Calculated properties

| Compound | System | Functional | Remark | Result |
|---|---|---|---|---|
| free pair of neutral helium and titanium atoms | lowest state found, E(AB) − E(A) − E(B) | scalar-relativistic Hartree-Fock | not checked against measurements | interaction energy ΔE<sub>int</sub> at 0.25 Å 719.6 eV; interaction energy ΔE<sub>int</sub> at 0.3 Å 488.1 eV; interaction energy ΔE<sub>int</sub> at 0.35 Å 339.1 eV; interaction energy ΔE<sub>int</sub> at 0.4 Å 241.2 eV; interaction energy ΔE<sub>int</sub> at 0.45 Å 175.8 eV; interaction energy ΔE<sub>int</sub> at 0.5 Å 131.2 eV |
| gas-phase dissociative electron attachment e⁻ + MgEt(NH2) → Mg(NH2) + C2H5⁻ | - | PBE0-D3(BJ)//ωB97X-D3(BJ) | not checked against measurements | thermochemical threshold at 0 K 2.64 eV |
| the gas-phase dissociation HOBr → BrO + H | - | CCSD(T)//ωB97X-D3(BJ) | not checked against measurements | ΔE<sub>diss</sub>(0 K) 4.13 eV |
| amorphous In-Ga-Zn oxide (In:Ga:Zn = 2:1:3) | 24 In atoms, defect-free, quenched sample 1 | DFT (r2SCAN) | not checked against measurements; a learned potential made the glass | mean initial-state In 1s BE shift of the 5 atoms with 5 O nearest neighbors (vs. the overall In mean) 0.13 eV; mean initial-state In 1s BE shift of the 18 atoms with 6 O nearest neighbors (vs. the overall In mean) -0.02 eV |
| the aqueous cleavage of the Si-O bond of Si(NH2)2(OH)-OSiH3 (a cluster model of silicon oxynitride) by water | 3 further explicit waters, in pure water, associative path | DLPNO-CCSD(T)/CBS//B3LYP-D4 plus ωB97M-V/SMD solvation | this method missed its lab check | G<sub>rel</sub> of the 3rd intermediate (adduct, T = 25 °C, zero at isolated reactants) -21.5 kJ mol⁻¹; Gibbs free energy of the fourth transition state (Si-O bond cleavage) relative to the separated reactants at 25 °C 41.8 kJ mol⁻¹; G<sub>rel</sub> of the product complex (25 °C, reference: infinitely separated reactants) -14.0 kJ mol⁻¹ |
| the gas-phase reaction MnCp(CO)2(PH3) → MnCp(CO)2 + PH3 | - | a collision-limit estimate on ωB97M-V//PBE0-D3(BJ) | not checked against measurements; unsure, as CCSD(T) disagrees; a ground state's spin is unsure | upper bound on log10(k∞/s⁻¹) at 200 °C 4.2; upper bound on log10(k∞/s⁻¹) at 300 °C 6.7; upper bound on log10(k∞/s⁻¹) at 400 °C 8.5 |
| Cl-adatom-covered hexagonal MoSi<sub>2</sub>(10-11) (Si-terminated) | periodic surface cell of 1.07 square nanometres | r2SCAN+rVV10//rev-vdW-DF2 | not checked against measurements; the surface itself rearranges; at best metastable in rev-vdW-DF2; may be far too high, as forms that rebuild the surface were set aside | average formation energy per adsorbed species at 13.1 per square nanometre, relative to Cl<sub>2</sub> in the gas phase -1.58 eV |
| amorphous In-Ga-Zn oxide (In:Ga:Zn = 10:1:1) | O atom (bonded to 3 In and 1 Ga; 2.83 Å from the defect) at interstitial H (charge -1; as a hydroxyl; nearest metals In at 2.6 Å, Ga at 2.7 Å, In at 2.7 Å, In at 3.1 Å and Zn at 3.2 Å) | DFT (r2SCAN) | such values missed their lab check; a learned potential made the glass; metals trap two of the electrons, and in HSE06 such forms are almost never as stable as charge +1; includes a lasting rearrangement of the glass | ¹⁷O quadrupole coupling C_Q (eQV_zz/h) -2.39 MHz; quadrupolar asymmetry 0.64 |
| an O vacancy with added 2 F near the interface of amorphous Al2O3 on amorphous InGaZnO4 | 2.5 Å into the amorphous InGaZnO4 from interface 2 | DFT (r2SCAN) | one site in one model; includes a wider rearrangement of the stack; not checked against measurements | dissociation energy into 2 separate interstitial F atoms 6.3 Å into amorphous InGaZnO<sub>4</sub> (positive if bound), Fermi level at the conduction band minimum of amorphous InGaZnO<sub>4</sub> 2.00 eV |
| gaseous TeBr3 | name: tellurium tribromide | ωB97X-D3(BJ) | - | ZPE 0.059 eV |
| CHOH adsorbed on the Mo(110) surface precovered with 7.1 × 10^14 F atoms/cm² | periodic surface cell of 1.12 square nanometres | optB88-vdW//rev-vdW-DF2 | the same calculation in rev-vdW-DF2 missed its lab check on clean surfaces; the layer rearranges into a higher form than its reference, and a lower one may exist; an adsorbed state may be short-lived | ΔE<sub>ads</sub> relative to the clean surface (positive = weaker adsorption) 0.39 eV |
| free-standing (111) slab of polar orthorhombic (Pca21) HfO<sub>2</sub> with 6 cation layers | polar axis along c, clean surfaces | one-shot HSE06 on r2SCAN+rVV10 orbitals and geometries | not checked against measurements | parent-crystal ΔE vs. bulk monoclinic (P21/c) 71.9 meV per cation |